Calculated properties

formula & system & functional & remark & result \\
\hline
Si$_{32}$P$_4$O$_{74}$ supercell representing PSG with Si/P = 8 & reaction Si-O + H2S → Si-SH + H-O of one molecule with one Si-O bond, for one representative 1.62 Å Si–O bond, attacked Si coordinated by 4 O, leaving O by 2 Si, Si–O–Si angle 148° & r2SCAN+rVV10 & barely checked against measurements; the glass is a bond-switching model; probably about 0.2 eV too low, to judge by coupled cluster on molecules & transition-state energy (relative to the free gas and the empty glass) 2.24 eV; activation barrier (from the molecule's lowest state beside the bond) 1.48 eV \\
amorphous indium-gallium oxide (2:1 In:Ga) & O atom (bonded to 3 In; 2.95 Å from the defect) at an O vacancy (charge +2; the missing O was bonded to 2 In and 1 Ga; nearest metals Ga at 2.1 Å, In at 2.3 Å, In at 2.4 Å, In at 3.4 Å and In at 3.6 Å) & r2SCAN meta-GGA & not checked against measurements; a learned potential made the glass; without the cell's charged background, about 0.2 eV higher per unit of positive charge; with the core hole its sign may differ & initial-state O 1s binding-energy shift (relative to its element's mean in the defect-free film) 0.21 eV; initial-state O 1s binding-energy shift (relative to the same atom without the defect) 0.50 eV \\